| Compound | Space group | Case | Functional | Remark | Total magnetic moment per atom [μ_B/atom] |
|---|---|---|---|---|---|
| Co2Ni2GeSi | P4mm | at the lattice parameters of Pt2Ni2GeSi | LDA | - | 0.21 |
| AgMnTiSe4 | C2/m | at the lattice parameters of AgMnTiS4 | PBEsol | - | 0.00 |
| rutile VO2 | P42/mnm | -2.25% uniaxial strain along [110], other dimensions held | HSE12 | - | 0.33 |
| CoCuO4 | I41md | at 4 gigapascals | HSE03 | - | 0.41 |
| Co2RuSi2 | R3m | - | r2SCAN | - | 0.32 |
| Sc3CoPt2 | P4/mmm | at 12 gigapascals | LDA | doubtful | 0.01 |
| HfFe2O | Cmmm | ↑↑↓ spin order | r2SCAN | - | 0.42 |
| ZrCo5 | Cmmm | - | LDA | - | 0.86 |
| U2BiN2 | I4/mmm | +0.8% biaxial strain in the (001) plane | HSE06 | - | 0.69 |
| Cu4NiSi2S7 | C2 | - | PBEsol | - | 0.09 |
| MnRu2Ga | R-3m | ε_biax = -1.5% in the (10-10) plane | PBEsol | - | 0.00 |
| MnNiZn6 | I4/mmm | at 6 gigapascals | r2SCAN | - | 0.00 |
| Gd2Sc2O | P4/mmm | at 8 gigapascals | HSE06 | - | 2.85 |
| Mn2Rh3Bi | P-3m1 | - | HSE06 | - | 1.69 |
| Fe3PO7 | R3m | at the lattice parameters of Ni3PO7 | PBEsol | - | 0.66 |
| PdCrO4 | Cmmm | spins up-up-down | r2SCAN | - | 0.11 |